Calculated properties

[r2SCAN meta-GGA] TiPd3 (space group I4/mmm), (100) surface, 3.9 Å film: mean nearest-neighbor separation = 2.565 Å, geometric slab thickness excluding atomic radii = 2.323 Å, shortest interatomic distance = 2.531 Å
[HSE12s] tetragonal Al2 Ga1 Mg1 Zn1 (space group #107), In atom occupying an Al lattice site (InAl), 1 in 10: D(E) averaged from about 0.4 eV below to about 0.4 eV above E_F = 0.209 states/eV per atom